Simulation summary

r2SCAN+rVV10 predicts that a gain peak (mostly the O-H stretch of OH bonded to Si) in the infrared difference spectrum (after less before, reacting groups only, field normal to the surface, 20 cm-1 line width) of the step O-H* + O-MoCl4* → (O)2MoCl3* + HCl (earlier: MoCl5 binds at O-H and loses Cl as HCl) on OH-terminated amorphous SiO$_2$ (4.1 OH nm⁻²) (computational cell 1.5 nm² in area) (remark: not checked against measurements; one small patch, and a learned potential made the glass; the product may have lower forms) has an IR intensity gained per cell (single-line equivalent at equal height) of 19 km/mol.

r2SCAN+rVV10 predicts that a gain peak (mostly the N-H stretch of hydrogen-bonded NH2 bonded to two Si; the higher in wavenumber of 2 such) in the infrared difference spectrum (after less before, reacting groups only, field normal to the surface, 20 cm-1 line width) of the step N-MoF5* + N2H4 → N-MoF4(NHNH2)* + HF (earlier: MoF6 binds at N-H and loses F as HF; one surface proton had also moved) on β-Si$_3$N$_4$(0001) surface terminated with 6.0 NH$_2$ and 6.0 NH per nm² (computational cell 1.5 nm² in area) (remark: not checked against measurements; the product may have lower forms) has an IR intensity gained per cell (single-line equivalent at equal height) of 28 km/mol.

r2SCAN+rVV10 gives a gain peak (mostly the symmetric N-H stretch of NH2 bonded to Hf and Si) in the infrared difference spectrum (after less before, reacting groups only, field normal to the surface, 20 cm-1 line width) of the step N-H* + HfCl4 → N-HfCl3* + HCl on Si(100)-(2×1) surface made up of H–Si–Si–NH$_2$ dimers with all NH$_2$ groups on one side of the row (computational cell 1.2 nm² in area) (remark: not checked against measurements; this method's intensities are noisy on Si and Ge, and weak ones by twofold or more; the product may have lower forms) an IR intensity gained per cell (single-line equivalent at equal height) of 4.9 km/mol.